Calculated properties

| Crystal | Symmetry | System | Functional | Remark | Calculated E_g [eV] | measured |
|---|---|---|---|---|---|---|
| WAgGa2 | P4/mmm | - | DFT (r2SCAN) | - | 0.00 | - |
| CdZr4 | #139 | - | DFT (PBEsol) | - | 0.00 | - |
| Ge3O4 | P21/c | - | rVV10 | - | 2.64 | - |
| PtSrO3 | #74 | - | PBEsol+SOC | - | 0.25 | - |
| Ni3Rh2 | #139 | - | hybrid DFT (HSE06) | doubtful: the cell isn't fully relaxed | 0.00 | - |
| akimotoite (magnesium metasilicate) | - | +1.5% [0001] uniaxial strain | N12-SX | - | 8.60 | unstrained MgSiO3 (enstatite, Pbca): band gap = 8.8 eV (300 K, normal-incidence specular reflectance) |
| Tl2SCl6 | #225 | constrained to the Cs2SCl6 lattice | DD-r2SCANH | - | 3.81 | - |
| CuAuF6 | #148 | [0001]–[11-20] shear strain: +3% | DFT (LDA) | doubtful: the gap is so narrow that the bands may be crossed or inverted | 0.06 | - |
| beta-MoB | Cmcm | +0.5% biaxial strain in the (010) plane | hybrid DFT (HSE06) | - | 0.00 | unstrained MoB (β, Cmcm): band gap = 0 eV (metallic, no gap) |
| Si2CN4 | #41 | +0.5% isotropic strain within the (001) plane | DFT (PBEsol) | - | 4.29 | - |
| InGaS2Se | Cm | +2.25% biaxial strain in the (001) plane | DD-RSH-CAM | - | 1.82 | - |
| Co2NbSi2 | #139 | - | HISS | - | 0.00 | - |